Formula  Case  Functional  Remark  Monolayer thickness d between the uppermost atoms of the uncoated substrate and of the molecules, neglecting H [Å]
bare W(110)  ordered monolayer of the thiol C2H6S (R-SH → RS* + ½ H2, R = ethyl), 4.04 molecules per nm², 2 per cell  rev-vdW-DF2  this kind of calculation missed its lab check  3.8